Mg15Si [P-6m2], neutral Mg vacancy (site 2 of 5), 48-atom cell, Si-rich by HSE (remark: doubtful: it includes the strain energy of another functional's geometry) => defect formation enthalpy ΔH_f 0.8 eV